DFT results

Sr4SbBiO in I4mm by HSE06 => computed band gap 1.6 eV
ZrSnTe4 in P2/m by HSE06+D3(BJ) => computed band gap 0.0 eV
AgNaSn2Cl6 in R3 by rSCAN => computed band gap 3.7 eV
Cd3Hg2SeTe4 in R3m, biaxially strained by -1.6% in the (10-10) plane by optB88-vdW => computed band gap 0.0 eV
InCuS2 in P3m1, in the YCuS2 lattice by HSE06 => computed band gap 1.2 eV [experimental value: unstrained InCuS2 (chalcopyrite, I-42d): band gap 1.55 eV]
V2Ta in P-3m1, in the V2W lattice by HISS+SOC => computed band gap 0.0 eV [experimental value: unstrained V2Ta (C-15, Fd-3m): band gap 0 eV (a metal, no gap)]
TiWCAs in P63mc by GGA-PBEsol => computed band gap 0.0 eV
V3Cu2 in I4/mmm, pressure: 6 GPa by r²SCAN+D3(BJ) => computed band gap 0.0 eV
BaPtSeO6 in P312 by r²SCAN+D3(BJ) => computed band gap 2.6 eV
K2NaH2F in Cm, ε_biax = +2.4% in the (001) plane, all other strains zero by mBEEF => computed band gap 3.9 eV
ScInZnSe3 in Cmcm by HSE06 => computed band gap 1.8 eV
Na2TlInCl4 in P2/m, in the Na2TlInBr4 lattice by revM06 => computed band gap 5.1 eV
AgGaSe2O8 in C2/m by HSE12s => computed band gap 4.0 eV
CaTl2I4 in C2/m, -2.4% uniaxial strain parallel to [010] by HISS => computed band gap 3.3 eV
CuBiS2 in Pnma, at 4.5 GPa by HSE06 => computed band gap 1.3 eV [experimental value: CuBiS2 (Pnma) at ambient pressure: band gap 1.65 eV]
lithium metastannate in Cmmm, -1.2% uniaxial strain parallel to [100] by TASK => computed band gap 4.2 eV